Simulation summary

tetraarsenic triselenide (R-3m, No. 166), at a pressure of 4.5 GPa by vdW-DF3-opt1 (remark: without LO-TO splitting) → ω$_{max}$(Γ) 265 cm-1
Ca$_2$IrO$_3$ (Immm, No. 71) by SevenNet-0 (machine-learned potential) (remark: without LO-TO splitting) → ω$_{max}$(Γ) 724 cm-1
IrNi$_7$ (Fm-3m, No. 225) by DFT (PBEsol) (remark: without LO-TO splitting) → ω$_{max}$(Γ) 307 cm-1
MnAu$_5$ (Cmmm, No. 65) by DFT (PBEsol) (remark: without LO-TO splitting) → ω$_{max}$(Γ) 174 cm-1
iron disilicide (P4/mmm, No. 123) by DFT-LDA (remark: without LO-TO splitting) → ω$_{max}$(Γ) 561 cm-1
NbVB$_2$ (Pmc2$_1$, No. 26) by DFT (PBEsol) (remark: without LO-TO splitting) → ω$_{max}$(Γ) 742 cm-1
Ba$_6$MgZnSe$_8$ (R32, No. 155) by DFT (r2SCAN) (remark: without LO-TO splitting) → ω$_{max}$(Γ) 371 cm-1
Mn$_2$NiPt$_9$ (P-3m1, No. 164), +2.4% biaxial strain in (0001), no Poisson relaxation by DFT (r2SCAN) (remark: without LO-TO splitting) → ω$_{max}$(Γ) 195 cm-1